DFT results

Stillinger-Weber (force field) run on HgZnSe2 (space group P3m1), +0.8% biaxial strain in the (10-10) plane finished: volume per atom = 25.5 Å³/atom